Computed values

r2SCAN+rVV10 predicts that NiCs2Cl6 (space group Fm-3m) has a density of 3.52 g/cm³, an energy above competing phases of 3 meV/atom and a cohesive energy of 3.12 eV/atom.

r2SCAN meta-GGA predicts that RhTi (space group Pnma) has a density of 8.23 g/cm³, a cohesive energy of 5.82 eV/atom and a states at Fermi level of 0.733 per eV per atom. As measured, RhTi (phase not stated) has a density of 8.31 g/cm³.

r2SCAN+rVV10 predicts that Mg2BaF6 (space group Fm-3m) has a density of 4.03 g/cm³, an energy above competing phases of 42 meV/atom and a cohesive energy of 5.21 eV/atom.

r2SCAN+rVV10 predicts that LuIn8P9S36 (space group I-4) has a density of 3.21 g/cm³, an energy above competing phases of 25 meV/atom and a cohesive energy of 3.66 eV/atom.